formula  case  theory  remark  isotropic ⁶⁹Ga hyperfine coupling [MHz]  principal ⁶⁹Ga hyperfine value (smallest in size) [MHz]  principal ⁶⁹Ga hyperfine value (middle in size) [MHz]  principal ⁶⁹Ga hyperfine value (largest in size) [MHz]
a-GaZnO (Ga:Zn = 1:1)  Ga atom (neighbours O at 1.82, 1.82, 1.85 and 1.90 Å; nearest metal Zn at 3.07 Å; 4.17 Å from the defect) at an O vacancy holding two H (charge +1; as H2; the missing O was bonded to 2 Ga and 2 Zn; nearest metals Ga at 1.9 Å, Zn at 2.4 Å, Zn at 3.0 Å, Zn at 3.0 Å and Ga at 3.1 Å)  HSE06 on r²SCAN geometries  not checked against measurements; a learned potential made the glass; this method's Ga and In couplings were 30 to 70% too small in two measured radicals; the isotropic part lacks core polarization; this form is never the stable one in HSE06  55.5  53.4  53.6  59.6